compound, space group, functional, magnetization M [μB per atom]
Co₂As₂O₇, P1, r2SCAN+U, 0.00
MnCs₂O₂, I4/mmm, r2SCAN+rVV10, 0.00